Computed values

## the gas-phase ligand exchange Pt(MeCp)(CH3)3 + SiCl4 → Pt(MeCp)(CH3)2Cl + SiCl3CH3
PW6B95-D3(BJ)//ωB97X-D3(BJ) results
remark: not checked against measurements; part of the path wasn't followed, so the barrier may be higher
activation enthalpy at 298 K (from separated reactants, singlet path): 158.1 kJ/mol